According to HSE06 on r²SCAN geometries, an In atom (bonded to 6 O and 1 H; to 6 O without the defect; 2.06 Å from the defect) at an O vacancy holding one H (charge +1; as H on metal; the missing O was bonded to 3 In and 1 Zn; nearest metals In at 1.8 Å, In at 2.0 Å, Zn at 2.2 Å, In at 2.4 Å and In at 3.4 Å) in In-Zn-O in the amorphous phase (In:Zn at. ratio 5:1) (remark: such values missed their lab check, which had only other elements; a learned potential made the glass; includes a lasting rearrangement of the glass; the sign means little, as η is near 1) has a quadrupole coupling C_Q of ¹¹⁵In of -237 MHz.
At the LAK on r²SCAN geometries level, an In atom (bonded to 6 O; 3.54 Å from the defect) (the lower in coupling of 2 such) at an O vacancy with one H 2.1 Å away (charge -1; as H on metal; the missing O was bonded to 1 In and 3 Zn; the metals nearest to the vacant site are Zn at 1.6 Å, Zn at 1.9 Å, In at 2.0 Å, Zn at 2.7 Å and Zn at 3.3 Å) in a-InGaZnO (In:Ga:Zn = 3:1:1) (remark: such values missed their lab check, which had only other elements; a learned potential made the glass; it may ionize in a larger cell; metals trap two of the electrons, and in HSE06 such forms are almost never as stable as charge +1) shows a quadrupole coupling C_Q of ¹¹⁵In of 153 MHz.
According to HSE06 on r²SCAN geometries, an In atom (bonded to 6 O; 3.86 Å from the defect) at an O vacancy (charge 0; the missing O was bonded to 3 In and 1 Zn; nearest metals Zn at 1.6 Å, In at 2.0 Å, In at 2.0 Å, In at 2.9 Å and In at 3.1 Å) in In-Zn-O in the amorphous phase (In:Zn at. ratio 1:1) (remark: such values missed their lab check, which had only other elements; a learned potential made the glass) has a quadrupole coupling C_Q of ¹¹⁵In of 244 MHz.
At the LAK on r²SCAN geometries level, an In atom (bonded to 6 O; 2.67 Å from the defect) at an O vacancy holding two H (charge +2; as one H on metal and a hydroxyl; the missing O was bonded to 1 In, 2 Ga and 1 Zn; nearest metals Ga at 1.8 Å, Ga at 2.3 Å, In at 2.4 Å, Zn at 2.8 Å and Ga at 3.4 Å) in a-InGaZnO (In:Ga:Zn = 2:3:1) (remark: such values missed their lab check, which had only other elements; a learned potential made the glass) shows a quadrupole coupling C_Q of ¹¹⁵In of 242 MHz.
At the LAK on r²SCAN geometries level, an In atom (bonded to 5 O; 2.99 Å from the defect) at an O vacancy (charge 0; the missing O was bonded to 1 In and 2 Zn; nearest metals Zn at 1.6 Å, Zn at 1.7 Å, In at 1.8 Å, Zn at 2.8 Å and In at 3.0 Å) in a-InGaZnO (In:Ga:Zn = 1:1:4) (remark: such values missed their lab check, which had only other elements; a learned potential made the glass) shows a quadrupole coupling C_Q of ¹¹⁵In of 194 MHz.
According to HSE06 on r²SCAN geometries, an In atom (neighbours O at 2.06, 2.15, 2.18, 2.19, 2.20 and 2.29 Å; nearest metal Ga at 3.00 Å; 3.15 Å from the defect) at interstitial H (charge +1; as a hydroxyl; nearest metals Ga at 2.5 Å, Ga at 2.6 Å, Ga at 2.8 Å, Ga at 2.9 Å and In at 3.1 Å) in In-Ga-O in the amorphous phase (In:Ga at. ratio 1:2) (remark: such values missed their lab check, which had only other elements; a learned potential made the glass; includes a lasting rearrangement of the glass) has a quadrupole coupling C_Q of ¹¹⁵In of 209 MHz and a field-gradient asymmetry η of 0.49.
According to LAK on r²SCAN geometries, an In atom (bonded to 6 O; 3.70 Å from the defect) at an O vacancy holding two H (charge 0; as two H on metals; the missing O was bonded to 1 In, 1 Ga and 1 Zn; nearest metals Ga at 1.8 Å, Zn at 1.9 Å, In at 2.2 Å, Ga at 3.2 Å and Ga at 3.5 Å) in a-InGaZnO (In:Ga:Zn = 3:2:1) (remark: such values missed their lab check, which had only other elements; a learned potential made the glass; the sign means little, as η is near 1) has a quadrupole coupling C_Q of ¹¹⁵In of 233 MHz.
According to HSE06 on r²SCAN geometries, an In atom (bonded to 5 O at 2.05 to 2.23 Å) in In-Zn-O in the amorphous phase (In:Zn at. ratio 1:2) (defect-free, quenched sample 4) (remark: such values missed their lab check, which had only other elements; a learned potential made the glass; the sign means little, as η is near 1) has a quadrupole coupling C_Q of ¹¹⁵In of -247 MHz.
At the LAK on r²SCAN geometries level, an In atom (bonded to 5 O; 3.03 Å from the defect) at interstitial H (charge +1; as a hydroxyl; nearest metals Ga at 2.5 Å, Ga at 2.5 Å, Ga at 2.8 Å, Ga at 2.8 Å and In at 3.0 Å) in a-InGaZnO (In:Ga:Zn = 1:4:1) (remark: such values missed their lab check, which had only other elements; a learned potential made the glass) shows a quadrupole coupling C_Q of ¹¹⁵In of 309 MHz.
At the r²SCAN level, an In atom (bonded to 6 O; to 5 O without the defect; 3.83 Å from the defect) at interstitial H (charge -1; as H on metal; nearest metals In at 1.8 Å, In at 1.9 Å, Zn at 2.6 Å, In at 3.2 Å and Zn at 3.5 Å) in In-Zn-O in the amorphous phase (In:Zn at. ratio 2:1) (remark: such values missed their lab check, which had only other elements; a learned potential made the glass; usually not the lowest form at this charge) shows a quadrupole coupling C_Q of ¹¹⁵In of -122 MHz and a field-gradient asymmetry η of 0.61.
According to HSE06 on r²SCAN geometries, an In atom (with a share of the trapped electrons; neighbours O at 2.08, 2.09, 2.15 and 2.22 Å; nearest metal In at 3.08 Å; 2.03 Å from the defect) at an O vacancy (charge 0; the missing O was bonded to 4 In; nearest metals In at 1.8 Å, In at 2.0 Å, In at 2.4 Å, In at 2.7 Å and In at 3.6 Å) in amorphous In-Ga-Zn oxide (In:Ga:Zn = 4:1:1) (remark: such values missed their lab check, which had only other elements; a learned potential made the glass; it may ionize in a larger cell) has a quadrupole coupling C_Q of ¹¹⁵In of 311 MHz and a field-gradient asymmetry η of 0.35.
At the HSE06 on r²SCAN geometries level, an In atom (bonded to 5 O; 3.74 Å from the defect) at an O vacancy holding one H (charge +1; as H on metal; the missing O was bonded to 1 In, 1 Ga and 1 Zn; nearest metals Zn at 1.8 Å, In at 2.0 Å, Ga at 2.5 Å, Ga at 3.3 Å and In at 3.7 Å) in amorphous InGaZnO4 (cooled at 3 K/ps) (remark: such values missed their lab check, which had only other elements; a learned potential made the glass) shows a quadrupole coupling C_Q of ¹¹⁵In of 120 MHz.
At the LAK on r²SCAN geometries level, an In atom (bonded to 5 O; to 4 O without the defect; 3.52 Å from the defect) at interstitial H (charge -1; as a hydroxyl; nearest metals In at 2.6 Å, In at 2.7 Å, In at 2.8 Å, In at 3.5 Å and In at 3.6 Å) in In$_{2}$O$_{3}$ with an amorphous structure (remark: such values missed their lab check, which had only other elements; a learned potential made the glass; the structure isn't a minimum in HSE06; it may ionize in a larger cell; metals trap two of the electrons, and in HSE06 such forms are almost never as stable as charge +1; includes a lasting rearrangement of the glass; the sign means little, as η is near 1) shows a quadrupole coupling C_Q of ¹¹⁵In of 222 MHz.
At the r²SCAN level, an In atom (bonded to 5 O; to 6 O without the defect; 2.41 Å from the defect) at an O vacancy holding one H (charge +1; as H on metal; the missing O was bonded to 3 In and 1 Ga; nearest metals Ga at 2.0 Å, In at 2.1 Å, In at 2.2 Å, In at 2.4 Å and In at 3.6 Å) in In-Ga-O in the amorphous phase (In:Ga at. ratio 3:1) (remark: such values missed their lab check, which had only other elements; a learned potential made the glass) shows a quadrupole coupling C_Q of ¹¹⁵In of -123 MHz and a field-gradient asymmetry η of 0.60.
At the r²SCAN level, an In atom (with a share of the trapped electrons; neighbours O at 2.10, 2.24, 2.25 and 2.33 Å; nearest metal Zn at 2.58 Å; 2.61 Å from the defect) at interstitial H (charge -1; as a hydroxyl; nearest metals In at 2.5 Å, In at 2.6 Å, In at 2.6 Å, Ga at 2.7 Å and Zn at 3.0 Å) in a-InGaZnO (In:Ga:Zn = 5:1:3) (remark: such values missed their lab check, which had only other elements; a learned potential made the glass; it may ionize in a larger cell; metals trap two of the electrons, and in HSE06 such forms are almost never as stable as charge +1) shows a quadrupole coupling C_Q of ¹¹⁵In of 217 MHz and a field-gradient asymmetry η of 0.67.
At the r²SCAN level, an In atom (bonded to 6 O at 2.10 to 2.37 Å) in a-InGaZnO (In:Ga:Zn = 5:1:6) (defect-free, quenched sample 5) (remark: such values missed their lab check, which had only other elements; a learned potential made the glass) shows a quadrupole coupling C_Q of ¹¹⁵In of -141 MHz and a field-gradient asymmetry η of 0.58.